First-principles data

cadmium sulphide in P6_3mc, no. 186, Cd vacancy, Wyckoff position 2b at (1/3, 2/3, 0.83), growth conditions that minimize the defect formation energy / r²SCAN+rVV10 with HSE06 band edges (remark: further charges may be stable) / formation energy (E_F = E_g/2): 2.19 eV
Ag2GaAlO4 in P-3m1, no. 164, Al vacancy / r²SCAN with HSE06 band edges / no. of unpaired e⁻ (charge -2): 1 / no. of unpaired e⁻ (charge -3): 0.00
nickel pyrovanadate(010) slab in P2_1/c, no. 14, O (out of Ni2O5) termination above V, O, Ni2O4 (out of Ni2O5) and O, from the bulk band edges / r²SCAN+U / ionization potential: 8.21 eV
Sr3AlN3(10-1) slab in P2_1/c, no. 14, 2 Sr termination above SrAl / r²SCAN / onset of empty surface states below the bulk CB edge: 1.76 eV / average surface stress (f_xx + f_yy)/2 (positive in tension): 0.5 N/m
ErIrSi(100) slab in Pnma, no. 62, half a plane of Er termination above Ir / r²SCAN / average surface stress (f_xx + f_yy)/2 (positive in tension): 2.5 N/m
Ag3NbSe2S2 in Cmm2, no. 35, Ag vacancy, Wyckoff 4c, x = 0.25, y = 0.25, z = 0.5, in the chemical potential limit that most favors the defect / r²SCAN+rVV10 with HSE06 band edges (remark: further charges may be stable) / formation energy (E_F = E_g/2): 0.21 eV
Cd4Te3Se in R3m, no. 160, Cd vacancy, Wyckoff 3a (0, 0, 0.49), at the chemical potential limit that most favors the defect / r²SCAN+rVV10 with HSE06 band edges / formation energy in the +4 charge state with the Fermi level at the valence band maximum: 2.63 eV / formation energy in the +3 charge state with the Fermi level at the valence band maximum: 2.08 eV / formation energy in the +2 charge state with the Fermi level at the valence band maximum: 1.88 eV / formation energy in the +1 charge state with the Fermi level at the valence band maximum: 2.09 eV / formation energy in the 0 charge state with the Fermi level at the valence band maximum: 1.74 eV / formation energy in the -1 charge state with the Fermi level at the valence band maximum: 2.06 eV
Ga7AlSb8 in F-43m, C on Sb's site, site 16e at 0.37 0.37 0.37 / HSE / acceptor ionization energy (-1/0): 0.02 eV / (-1/0) acceptor level below the conduction band: 0.91 eV